DFT results

θ-TaN (P6̄m2, #187), K substitutional on Ta, substitution level 1/18 by BEEF-vdW (remark: doubtful: it includes the strain energy of another functional's geometry) => ΔE_sub 7.1 eV
Mo2Ga2C (P63/mmc), Pd substituting for Mo, 1 in 16 by MACE-MPA-0 (machine-learned potential) => ΔE_sub 0.7 eV
Co₃NiSi₈ (P4/mmm, #123), Fe substitutional on Co (site 1 of 2), substitution level 1/12 by SevenNet-l3i5 (machine-learned potential) => ΔE_sub 0.0 eV
VPd₃ (Pm3̄m, #221), Be substitutional on Pd, substitution level 1/24 by HSE06 (remark: doubtful: it includes the strain energy of another functional's geometry) => ΔE_sub -2.1 eV
AgCu₄Al₃ (Pmma, #51), Au substitutional on Ag, substitution level 1/4 by r²SCAN => ΔE_sub -0.6 eV
Cu2ZnSiSTe3 (Cm), Hg substituting for Zn, 1 in 4 by HSE06 => ΔE_sub 0.8 eV
Y₂Pt₄InGe₃ (C222, #21), Si substitutional on Ge (8-fold site), substitution level 1/9 by r²SCAN => ΔE_sub -0.2 eV
Ba₃Cr₂S₆ (R3̄c, #167), Cs substitutional on Ba, substitution level 1/12 by r2SCAN+rVV10 (remark: not the ground state; doubtful: it includes the strain energy of another functional's geometry) => ΔE_sub 3.2 eV